[DFT (r2SCAN)] ordered CaCu₂Si₀.₅Ge₀.₅ in P3̄m1, trigonal, (101̄0) surface, 7.1 Å film: mean distance to the nearest neighbour = 2.496 Å, distance between the film's outermost nuclei = 5.585 Å, shortest distance between two atoms = 2.310 Å
[hybrid DFT (HSE06)] Ni₆Co₃Fe₂Mn in P2/m, monoclinic, point defect Va(Fe)⁰, 24-atom cell, from the pure elements (remark: doubtful: it includes the strain energy of another functional's geometry): formation energy = 1.78 eV
[DFT (PBEsol)] Ag₂Te₃ in Immm, orthorhombic: volume = 27.6 Å³ per atom
[HISS] AgIn2Ga9 in P4/mmm: density of states within about 0.4 eV of the Fermi level = 0.320 states/eV per atom